Calculations on monoclinic SnH<sub>5</sub>C<sub>2</sub>PO<sub>3</sub> [Cc, #9] with r²SCAN+rVV10 shifted to the HSE06 gap yield a refractive index at long wavelengths of 1.74, an electronic permittivity of 3.02, a refractive index at 589 nm of 1.77, a birefringence at long wavelengths of 0.019, a birefringence at 589 nm of 0.022 and a Abbe number of 34.
Calculations on chalcopyrite BeSiN<sub>2</sub> with r²SCAN shifted to the HSE06 gap yield a refractive index at long wavelengths of 2.03, an electronic permittivity of 4.12, a refractive index at 589 nm of 2.06, a birefringence at long wavelengths of 0.001, a birefringence at 589 nm of 0.001 and a Abbe number of 57.
With r²SCAN shifted to the HSE06 gap, we obtain for orthorhombic Nb<sub>2</sub>MgO<sub>4</sub> [Pbcm, #57] a refractive index at long wavelengths of 2.75, an electronic permittivity of 7.56, a refractive index at 589 nm of 3.09, a birefringence at long wavelengths of 0.911, a birefringence at 589 nm of 1.308 and an onset of direct absorption at 1 per μm of 2.41 eV.
Calculations on Ce2PuS6 [Immm] with r²SCAN shifted to the HSE06 gap yield a refractive index at long wavelengths of 3.25, an electronic permittivity of 10.5, a refractive index at 589 nm of 4.57, a birefringence at long wavelengths of 0.022, a birefringence at 589 nm of 0.311 and an onset of direct absorption at 1 per μm of 1.70 eV.
Calculations on monoclinic ZnKAsSe<sub>3</sub> [P2<sub>1</sub>/m, #11] with r²SCAN+rVV10 shifted to the HSE06 gap yield a refractive index at long wavelengths of 2.87, an electronic permittivity of 8.21, a refractive index at 589 nm of 3.47, a birefringence at long wavelengths of 0.599, a birefringence at 589 nm of 1.260 and an onset of direct absorption at 1 per μm of 2.15 eV.
With r²SCAN+U+rVV10 shifted to the HSE06 gap, we obtain for monoclinic FeYTlCl<sub>6</sub> [C2, #5] a refractive index at long wavelengths of 1.81, an electronic permittivity of 3.27, a refractive index at 589 nm of 1.85, a birefringence at long wavelengths of 0.010, a birefringence at 589 nm of 0.012 and a Abbe number of 29.
With r²SCAN shifted to the HSE06 gap, we obtain for Na3MoO4Cl [P4/nmm] a refractive index at long wavelengths of 1.72, an electronic permittivity of 2.97, a refractive index at 589 nm of 1.75, a birefringence at long wavelengths of 0.032, a birefringence at 589 nm of 0.035 and a Abbe number of 35.
With r²SCAN shifted to the HSE06 gap, we obtain for BaMg2S3 [Immm] a refractive index at long wavelengths of 2.15, an electronic permittivity of 4.60, a refractive index at 589 nm of 2.22, a birefringence at long wavelengths of 0.029, a birefringence at 589 nm of 0.034 and a Abbe number of 21.